Simulation summary

HISS predicts that the (100) surface of Si (C2/m) (12.0 Å film, hydrogen-capped) has an ionization energy of 5.31 eV.
LDA gives the (010) surface of NaO (Immm) (14.5 Å film) an ionization energy of 4.00 eV.
HSE06+D3 predicts that a nanosheet of Cu2ZrS3 (P2_1/m, monoclinic) (2 layers) (remark: doubtful: the cells may differ in a second way, such as a distortion that only some of them made, so their differences needn't come from the stated change) has an ionization energy of 5.79 eV.
rVV10 predicts that a nanosheet of beta-tellurium monoiodide (2 layers) has an ionization energy of 5.85 eV.
TASK gives a (100)-oriented surface of LaSeCl (Pnma, orthorhombic) (18.8 Å film) an ionization energy of 5.98 eV.
r2SCAN+SOC predicts that a (010)-oriented surface of SrInClBr2 (P2_1/m, monoclinic) (14.1 Å film) has an ionization energy of 5.79 eV.
LDA gives the (11-20) surface of Ba2TlPCl2 (P-6m2) (6.6 Å film) an ionization energy of 2.96 eV.
r2SCAN+D3(BJ)-ATM gives the (010) surface of Ba3Zn2P4 (C2/m) (4.3 Å film) an ionization energy of 2.39 eV.
r²SCAN predicts that the (101) surface of CuAlSe2 (P42/m) (8.3 Å film) has an ionization energy of 5.89 eV.
rVV10 gives a sheet of HfZr3Se8 (R-3m) (2 layers) an ionization energy of 5.71 eV.
SCAN+rVV10 gives the (10-11) surface of MgMn2F6 (R-3) (9.2 Å film) an ionization energy of 6.20 eV.
SG4 predicts that a (10-10)-oriented surface of silver aluminum oxide (AgAlO2) (P6_3/mmc, hexagonal) (12.5 Å film) has an ionization energy of 5.07 eV.
HISS predicts that a nanosheet of TiSnS3Se (Pm, monoclinic) (2 layers) (remark: doubtful: the step to a band edge, which was taken from another method's bands, may not hold here) has an ionization energy of 6.83 eV.
GGA-PBEsol predicts that a (10-10)-oriented surface of potassium bismuth sulfide (KBiS2) (P-3m1, trigonal) (10.5 Å film) has an ionization energy of 4.99 eV.
HSE06 predicts that a (100)-oriented surface of scandium aluminate perovskite (Pnma, orthorhombic) (10.4 Å film) has an ionization energy of 7.48 eV.
r2SCAN+D3(BJ)-ATM gives the (100) surface of LiBaGaP2 (C2/m) (21.6 Å film) an ionization energy of 3.32 eV.
N12-SX gives the (11-20) surface of KYO2 (P63/mmc) (3.4 Å film) an ionization energy of 4.75 eV.
vdW-DF-cx predicts that a (001)-oriented film of LaBiO4 (about 10 Å thick (on the ordered crystal's own axes)) has an ionization energy of 5.87 eV.
GGA-PBEsol predicts that a (111)-oriented surface of Mg2RuH6 (Fm-3m, cubic) (11.4 Å film) has an ionization energy of 5.32 eV.
HSE06 gives a Te substitutional on Se (site 1 of 2) in a sheet of In2SSe2 (1 in 8) an ionization energy of 6.32 eV.
optB86b-vdW predicts that a (100)-oriented surface of FrLiPo (P4/nmm, tetragonal) (15.4 Å film) has an ionization energy of 3.82 eV.
r²SCAN predicts that a (110)-oriented surface of half-Heusler ZrPdGe (10.8 Å film) has an ionization energy of 3.99 eV.
GGA-PBEsol gives a (11-20)-oriented surface of SrHOCl (P6_3mc, hexagonal) (10.3 Å film) an ionization energy of 5.86 eV.
SCAN+rVV10 gives a (001)-oriented film of germanium oxide (GeO2) (about 10 Å thick) an ionization energy of 8.07 eV.